First-principles data

r²SCAN+rVV10 run on InGaZnO4 (amorphous, 6.9 surface OH per nm²), W atom (in C8H19N2OW; bonded to 2 N and O, and to 2 O of the surface) of the adsorbed product of the step O-W(NtBu)2(NMe2)* + H2O → O-W(NtBu)2(OH)* + HNMe2 (earlier: W(NtBu)2(NMe2)2 binds at O-H and loses NMe2 as HNMe2), coverage 0.86 per nm² (remark: one small patch, and a learned potential made the glass; the surface is metastable, as it has a lower form; the product may have lower forms) finished: shortest bond length W-N = 1.75 Å, longest bond length W-N = 1.90 Å, bond length W-O = 1.99 Å, shortest bond length W-O (to the surface) = 1.86 Å, longest bond length W-O (to the surface) = 2.12 Å, height above the adsorbate-free surface's top heavy atom = 0.2 Å